Simulation summary

Task: estimate the PBE0-D3(BJ) result for the gas-phase reaction AlEt2Cl + HF → AlEt2F + HCl (remark: not checked against measurements; the saddle lies below the separated products; the reactants first form a complex; the barrier from the reactants' complex may be much higher).
Answer: ΔH^‡ at 298 K for one step, referenced to isolated reactants -42.4 kJ mol⁻¹ and activation entropy ΔS‡ at 298 K and 1 bar, elementary step, referenced to the isolated reactants -149 J/(mol K)

Task: estimate the ωB97M-V//PBE0-D3(BJ) result for the gas-phase reaction SnH3(OEt) → SnH2 + EtOH (remark: not checked against measurements).
Answer: ΔH‡_298K for a single step 198.7 kJ mol⁻¹, ΔG^‡ for one step at 298 K, 1 bar 198 kJ mol⁻¹, ΔG^‡ for one step at 500 K, 1 bar 197 kJ mol⁻¹ and ΔG^‡ for one step at 700 K, 1 bar 196 kJ mol⁻¹